Calculated properties

We ran hybrid DFT (HSE06) on Ti$_{6}$Al$_{2}$PN (C2/m, monoclinic) and found that its isotropic aggregate V$_{S}$ is 4.577 km s⁻¹ and its θ$_{D}$ from the mean sound velocity is 612.4 K.
When the (010) surface of Rh2CoCu2Al5 (Amm2) (6.3 Å film) is calculated with EV93, the magnetic moment per atom is 0.01 μB/atom.
We ran DFT (r2SCAN) on Ti$_{5}$Pt (Cmmm, orthorhombic) and found that its heat of formation is -0.38 eV atom⁻¹.
We ran SCAN+rVV10 on YHfTiRh$_{3}$ (I4/mmm, tetragonal) and found that its near-Fermi-level density of states (DOS, window half-width ≈ 0.4 eV) is 0.678 states/eV per atom.
We ran N12 on the (010) surface of Ba2GeO2S2 (P21/m) (12.2 Å film) and found that its CBM depth below vacuum is 2.06 eV.
When a (010)-oriented surface of La$_{3}$NiSi$_{3}$ (Imm2, orthorhombic) (8.7 Å thick film) is calculated with DFT-PBEsol, the near-Fermi-level density of states (DOS, window half-width ≈ 0.2 eV) is 1.023 states/eV per atom.
We ran TM on a (010)-oriented surface of LaTaN$_{2}$O (P2$_{1}$/m, monoclinic) (3.9 Å thick film) (remark: doubtful: it includes the strain energy of another functional's geometry) and found that its γ$_{surf}$ is 0.96 J/m^2.
We ran r2SCAN+SOC on a neutral vanadium-on-tungsten antisite in Zr$_{2}$V$_{3}$W (R-3m, rhombohedral) (24-atom simulation cell) and found that its near-Fermi-level density of states (DOS, window half-width ≈ 0.4 eV) is 1.519 states/eV per atom.